Compound; Space group; Case; Method; Remark; Mean distance from the Cd site to its 6 nearest neighbours [Å]
Bi3Cd2MnS6; No. 12; -; PBEsol; not the ground state; 2.622
Cd6S2SeTe3; C2/m; -; r²SCAN; -; 2.915
Sn2Cd2S3Te; No. 8; -; PBEsol; -; 2.845
Cd2SrF6; No. 12; -; r²SCAN; -; 2.244
Cd4SrO5; No. 12; -; PBEsol; -; 2.375
SnCd4STe2Se2; No. 12; -; r²SCAN; -; 2.935
CdSn5Se6; No. 12; -; r²SCAN; -; 2.898
Fe2CdO4; No. 74; at the lattice parameters of MgFe2O4; HSE06; -; 2.168
CaCd5Se6; C2/m; -; r²SCAN; -; 2.854
CdSn2MgTe4; No. 10; -; r²SCAN; -; 3.058
TiCdBaSe4; No. 11; -; r²SCAN; -; 2.899
SnCd3SSe3; No. 8; -; PBEsol; -; 2.806
CdSnSTe; P2/m; -; r²SCAN; -; 2.966
Mo2CdMgO8; No. 3; -; r²SCAN; -; 2.265
V2CdS6; No. 12; -; rev-vdW-DF2; -; 2.707
Cd4S3Te; C2/m; -; r²SCAN; -; 2.823